DFT results

TM gives HfZrCo2Pt2Zn2 (P-4m2) a net spin moment of 0.26 μ_B/atom.
DFT (LDA) predicts that α-tungstia (#130) (+1.5% uniaxial strain along [001]) (remark: doubtful) has a reciprocal of the direction-averaged inverse hole effective mass of 1.780 m0.
PBEsol+D3 predicts that AuPO<sub>2</sub> (#6) has a reciprocal of the direction-averaged inverse hole effective mass of 0.325 m0.
r2SCAN+D3(BJ) predicts that PtTa2Te6 (C2/m) has a d<sub>min</sub>(Te–first shell) of 2.667 Å and a distance from tellurium to the furthest atom in its first coordination sphere of 2.874 Å.
hybrid DFT (HSE06) gives ZnHg<sub>2</sub>MgTe<sub>4</sub> (#115) a crystallographic density D<sub>x</sub> of 6.247 g cm⁻³, a nearest-neighbor distance averaged over all atoms of 2.763 Å, a lattice parameter a of 4.550 Å, a cell parameter along the c axis of 12.86 Å and a mean bond length between the Mg site and its 4 nearest neighbours of 2.788 Å.
Experimentally, MnSeO4 (Cmcm) has an ordered moment of 4.76 μB (α, NiSO4 type, for Mn, 5 K, neutron diffraction). revTPSS predicts that MnSeO4 (Cmcm) has a max. atomic spin moment m<sub>s</sub> of 4.463 μB.
DFT-PBEsol gives Co<sub>3</sub>Ti<sub>4</sub> (#148) a lattice parameter a of 11.13 Å, a cell parameter along the c axis of 5.100 Å, a crystallographic density D<sub>x</sub> of 6.707 g cm⁻³ and a nearest-neighbor distance averaged over all atoms of 2.522 Å.
hybrid DFT (HSE06) gives OsKRbO<sub>2</sub>F<sub>4</sub> (#8) (at 12 GPa) a calculated energy gap of 3.17 eV.
PET-OMat-S (machine-learned potential) gives cubic double perovskite lead cobalt tungstate a lowest optical-branch frequency at the BZ center (negative for an imaginary mode) of -121.9 cm-1.
r2SCAN+SOC predicts that W<sub>2</sub>Nb<sub>2</sub>CN<sub>2</sub> (#5) (C2 order) has a calculated energy gap of 0.00 eV.
DFT (r2SCAN) gives BaSeP2O8 (C2/m) (-1.5% biaxial strain in the (001) plane) a mean atomic volume of 13.6 Å³/atom.
SevenNet-l3i5 (machine-learned potential) gives Hf<sub>3</sub>WS<sub>4</sub>Se<sub>4</sub> (#160) an elastic modulus C<sub>44</sub> of 14.40 GPa, a Voigt-Reuss-Hill Poisson ratio ν<sub>VRH</sub> of 0.311, a longitudinal sound velocity v<sub>l</sub> (polycrystalline) of 2.991 km/s, a transverse elastic wave velocity in the polycrystal of 1.567 km/s and a θ<sub>D</sub> from elastic constants of 181.9 K.
r2SCAN+D3(BJ) gives GeSeS (#115) (remark: doubtful: the cell is unstable against strain in DFT) a B<sub>0</sub> of 33 GPa.
BEEF-vdW gives PbZn<sub>4</sub>Cu<sub>5</sub> (#123) a near-Fermi-level density of states (DOS, window half-width ≈ 0.2 eV) of 0.285 states/eV per atom.
evGW@r2SCAN gives Mo<sub>2</sub>Ba<sub>3</sub>O<sub>9</sub> (#166) a calculated direct band gap of 4.204 eV.
PBEsol+DMFT predicts that Ni<sub>3</sub>Cu<sub>3</sub>V<sub>2</sub> (#47) (+1.2% uniaxial strain along [010]) has a long-time d-shell moment in the paramagnet (maximum over sites) of 2.069 μB and a largest unscreened (instantaneous) d-shell local moment of 2.641 μB.
GFN1-xTB (tight binding) predicts that BN (boron nitride) (#42) (+3% shear strain between [100] and [010]) has an electron effective mass of 0.94 m0.
DFT-PBEsol predicts that Cr3GaC2 (P63/mmc) (+0.5% uniaxial strain along [11-20]) has a mean atomic volume of 10.1 Å³/atom.
hybrid DFT (HSE06) predicts that Al<sub>2</sub>SbP (#122) (at 0.5 GPa) has a mean atomic volume of 25.6 Å³/atom.
DFT-PBEsol predicts that Cd<sub>3</sub>Mg<sub>3</sub>Se<sub>2</sub>Te<sub>4</sub> (#156) has a lattice parameter a of 4.473 Å, a cell parameter along the c axis of 21.75 Å, a crystallographic density D<sub>x</sub> of 4.753 g cm⁻³ and a nearest-neighbor distance averaged over all atoms of 2.700 Å.
SCAN gives SnW<sub>2</sub>Ta (#40) a near-Fermi-level density of states (DOS, window half-width ≈ 0.2 eV) of 0.438 states/eV per atom.
HSE12s+SOC gives Al<sub>2</sub>CuIr (#67) a near-Fermi-level density of states (DOS, window half-width ≈ 0.2 eV) of 0.052 states/eV per atom.
LDA+SOC gives AuFeY<sub>2</sub> (#123) (-0.75% biaxial strain in the (001) plane) (remark: doubtful) a near-Fermi-level density of states (DOS, window half-width ≈ 0.2 eV) of 0.677 states/eV per atom and a max. atomic spin moment m<sub>s</sub> of 0.020 μB.
HSE06+D3 predicts that PtHf<sub>2</sub>Se<sub>6</sub> (#148) has a calculated energy gap of 1.35 eV.
optPBE-vdW predicts that GaAl2Sb3 (P3m1) has a B<sub>0</sub> of 47 GPa.
DFT (r2SCAN) predicts that PbTi<sub>4</sub>SiN<sub>2</sub> (#10) has a near-Fermi-level density of states (DOS, window half-width ≈ 0.2 eV) of 0.544 states/eV per atom.
DFT (r2SCAN) predicts that Sr2Au3AlGe4 (P-4m2) has an E<sub>f</sub> of -0.52 eV per atom.
Experiment gives PbO (α, P4/nmm) a band gap of 1.96 eV (direct). HSEsol gives PbO (Pmn21) a calculated energy gap of 2.47 eV.
hybrid DFT (HSE06) gives ZrPb<sub>2</sub>O<sub>4</sub> (#139) (at 12 GPa) a lattice parameter a of 4.034 Å, a cell parameter along the c axis of 12.50 Å, a crystallographic density D<sub>x</sub> of 9.297 g cm⁻³, a nearest-neighbor distance averaged over all atoms of 2.111 Å and a mean bond length between the Zr site and its 6 nearest neighbours of 2.042 Å.
hybrid DFT (HSE06) gives In2Ga3AsSb4 (R3m) (remark: doubtful: it includes the strain energy of another functional's geometry) an E<sub>f</sub> of -0.25 eV per atom.
TASK gives C<sub>6</sub>H<sub>3</sub>I<sub>2</sub>NSe<sub>3</sub> (#2) (remark: doubtful) a reciprocal of the direction-averaged inverse hole effective mass of 2.613 m0.
DFT (r2SCAN) gives In₂GaAlN₄ (Imm2, No. 44) an electron effective mass of 0.15 m0.